First-principles data

the gas-phase protonolysis Al(CH3CH(CH3)O)(CH3)I + HI → Al(CH3CH(CH3)O)I2 + CH4 was studied in ωB97X-D3(BJ), where its entropy of reaction at 298 K and 1 bar equals -15.2 J/(mol K) and its ΣZPE(products) − ΣZPE(reactants) equals 12.2 kJ/mol. Within ωB97X-D3(BJ), the gas-phase abstraction MoO2Br2 + GeH3 → MoO2Br + GeH3Br is found to have an entropy of reaction at 298 K and 1 bar of 19.4 J/(mol K) and a ΣZPE(products) − ΣZPE(reactants) of 5.9 kJ/mol. the gas-phase ligand exchange TiF4 + BBr3 → TiBrF3 + BBr2F was studied in ωB97X-D3(BJ), where its entropy of reaction at 298 K and 1 bar equals 20.6 J/(mol K) and its ΣZPE(products) − ΣZPE(reactants) equals 2.1 kJ/mol. Within ωB97X-D3(BJ), the metathesis reaction ZrH2Cl2 + BH3 → ZrH3Cl + BH2Cl in the gas phase is found to have an entropy of reaction at 298 K and 1 bar of 8.9 J/(mol K) and a ΣZPE(products) − ΣZPE(reactants) of -2.5 kJ/mol. Within ωB97X-D3(BJ), the gas-phase ligand exchange Ta((CH3)3CN)(N(CH3)2)3 + AlH(CH3)2 → TaH((CH3)3CN)(N(CH3)2)2 + Al(N(CH3)2)(CH3)2 is found to have an entropy of reaction at 298 K and 1 bar of 14.6 J/(mol K) and a ΣZPE(products) − ΣZPE(reactants) of 3.3 kJ/mol. the gas-phase reaction HfI4 + SiH3NHSiH3 → Hf(N(SiH3)2)I3 + HI (second reactant: a molecular model of an imide bridge; surface modeled: silicon nitride) was studied in ωB97X-D3(BJ) (remark: the new group bends back onto the metal, which a surface may not allow), where its entropy of reaction at 298 K and 1 bar equals -19.1 J/(mol K). the metathesis reaction Ga(C2H5)2(CH3) + Al(CH3)3 → Ga(C2H5)(CH3)2 + Al(C2H5)(CH3)2 in the gas phase was studied in ωB97X-D3(BJ), where its entropy of reaction at 298 K and 1 bar equals 17.7 J/(mol K) and its ΣZPE(products) − ΣZPE(reactants) equals 0.3 kJ/mol. Within ωB97X-D3(BJ), the homogeneous gas reaction in which Ru(CH2CHCH2)2 oxidatively adds HI to afford RuH(CH2CHCH2)2I (remark: a species has a lower, rearranged form) is found to have an entropy of reaction at 298 K and 1 bar of -149.8 J/(mol K) and a ΣZPE(products) − ΣZPE(reactants) of 19.6 kJ/mol.